Computed values

ZrSSe, neutral V$_{\mathrm{S}}$ (site 2 of 3) in a sheet, 24-atom supercell | PBE | geometric thickness (center to center of the outermost atoms) 3.356 angstrom | average outward displacement of the defect's nearest neighbors 0.400 angstrom | maximum host-atom displacement 0.415 angstrom
ZnMgF$_4$, (100) slab, film thickness ca. 13 Å, Miller indices {110} in the underlying tetragonal lattice, H substitution at the outermost F positions | PBE | geometric thickness (center to center of the outermost atoms) 12.66 angstrom | shortest interatomic distance between a substituted site and the remainder of the film 1.890 angstrom
TaSe$_2$, Y$_{\mathrm{Ta}}$ in a sheet, 14.3% Y doping | PBE | geometric thickness (center to center of the outermost atoms) 3.473 angstrom | mean distance between the dopant and its 6 nearest neighbours 2.830 angstrom | change in the in-plane area per atom 4.024 %
GeBiSbSe$_4$, neutral Bi$_{\mathrm{Sb}}$ in a sheet, 28-atom supercell | rev-vdW-DF2 | geometric thickness (center to center of the outermost atoms) 10.65 angstrom | average outward displacement of the defect's nearest neighbors 0.051 angstrom | maximum host-atom displacement 0.078 angstrom
CuSnO$_2$, Sb$_{\mathrm{Cu}}$ in a sheet, 11.1% Sb doping | LDA | geometric thickness (center to center of the outermost atoms) 2.364 angstrom | mean distance between the dopant and its 4 nearest neighbours 2.073 angstrom | change in the in-plane area per atom 0.576 %
MgF$_2$, (100) slab, approx. thickness 9 Å, H instead of the outermost F | PBE | geometric thickness (center to center of the outermost atoms) 9.049 angstrom | shortest interatomic distance between a substituted site and the remainder of the film 1.899 angstrom
ScGeBiTe4, neutral Bi-on-Sc antisite in a sheet, 28-atom cell | r2SCAN | geometric thickness (center to center of the outermost atoms) 10.92 angstrom | average outward displacement of the defect's nearest neighbors 0.151 angstrom | maximum host-atom displacement 0.292 angstrom
Bi3SbSe3Te3, neutral Te vacancy (next to 5 Bi and 1 Sb) in a sheet, 20-atom cell | PBEsol | geometric thickness (center to center of the outermost atoms) 7.423 angstrom | average outward displacement of the defect's nearest neighbors -0.151 angstrom | maximum host-atom displacement 0.335 angstrom
Sb2Te3, neutral Te vacancy (6-fold site) in a sheet, under -2% of biaxial strain in its plane, 45-atom cell | PBE | geometric thickness (center to center of the outermost atoms) 7.806 angstrom | average outward displacement of the defect's nearest neighbors -0.078 angstrom | maximum host-atom displacement 0.205 angstrom
NbIr$_2$BiS$_8$, neutral V$_{\mathrm{S}}$ (site 5 of 8) in a sheet, 36-atom supercell | r2SCAN | geometric thickness (center to center of the outermost atoms) 3.263 angstrom | average outward displacement of the defect's nearest neighbors -0.094 angstrom | maximum host-atom displacement 0.400 angstrom
TaS$_2$, neutral S$_{\mathrm{Ta}}$ in a sheet, 36-atom supercell | r2SCAN | geometric thickness (center to center of the outermost atoms) 3.096 angstrom | average outward displacement of the defect's nearest neighbors -0.144 angstrom | maximum host-atom displacement 0.176 angstrom
HfSSe, neutral V$_{\mathrm{S}}$ in a sheet, 36-atom supercell | LDA | geometric thickness (center to center of the outermost atoms) 3.223 angstrom | average outward displacement of the defect's nearest neighbors 0.397 angstrom | maximum host-atom displacement 0.398 angstrom